formula	symmetry	case	theory	ΔE vs. Fm3̄m order [meV/atom]
BST 50/50	No. 123	P4/mmm order with 67% unlike pairs	GGA-PBE	-2.931
Sr₂TiSnO₆	No. 123	P4/mmm order with 67% unlike pairs	GGA-PBEsol	7.993